{"compound": "Ba6Sb2AsSe", "space_group": "P21/c", "method": "r2SCAN+rVV10", "net magnetic moment μ [μ_B/atom]": 0.10}
{"compound": "MnPd8Ge2", "space_group": "Cm", "method": "DFT (r2SCAN)", "net magnetic moment μ [μ_B/atom]": 0.00}
{"compound": "Na2MnRuO6", "space_group": "P2_1/c, no. 14", "method": "r2SCAN+U", "net magnetic moment μ [μ_B/atom]": 0.11}
{"compound": "MnZn3", "space_group": "P6_3/mmc, no. 194", "method": "DFT (r2SCAN)", "net magnetic moment μ [μ_B/atom]": 0.89}
{"compound": "La7Co2Ag2", "space_group": "Cmmm, no. 65", "method": "DFT (r2SCAN)", "net magnetic moment μ [μ_B/atom]": 0.00}
{"compound": "RbCoBr4", "space_group": "I4_1/amd, no. 141", "method": "r2SCAN+U+rVV10", "net magnetic moment μ [μ_B/atom]": 0.00}
{"compound": "KCeVCl6", "space_group": "P-31c, no. 163", "method": "r2SCAN+U+rVV10", "net magnetic moment μ [μ_B/atom]": 0.00}
{"compound": "KCuIrBr6", "space_group": "C2, no. 5", "method": "r2SCAN+rVV10", "net magnetic moment μ [μ_B/atom]": 0.11}
{"compound": "ZrVO4", "space_group": "Cmmm, no. 65", "method": "r2SCAN+U", "net magnetic moment μ [μ_B/atom]": 0.00}
{"compound": "NaPb2CrCl8", "space_group": "P2/m, no. 10", "method": "r2SCAN+U+rVV10", "net magnetic moment μ [μ_B/atom]": 0.00}
{"compound": "Ba2Ni2Ge", "space_group": "R-3m", "method": "r2SCAN+rVV10", "net magnetic moment μ [μ_B/atom]": 0.20}
{"compound": "Ti2Fe3Sn", "space_group": "P6_3/mmc, no. 194", "method": "DFT (r2SCAN)", "net magnetic moment μ [μ_B/atom]": 0.71}
{"compound": "PtScF6", "space_group": "P-1, no. 2", "method": "DFT (r2SCAN)", "net magnetic moment μ [μ_B/atom]": 0.00}
{"compound": "Mn2Pt8P", "space_group": "P4/mmm, no. 123", "method": "DFT (r2SCAN)", "net magnetic moment μ [μ_B/atom]": 0.88}
{"compound": "LiAc4Ti3O12", "space_group": "P-1, no. 2", "method": "r2SCAN+U", "net magnetic moment μ [μ_B/atom]": 0.00}
{"compound": "ScMnNiP2", "space_group": "I-4m2, no. 119", "method": "DFT (r2SCAN)", "net magnetic moment μ [μ_B/atom]": 0.00}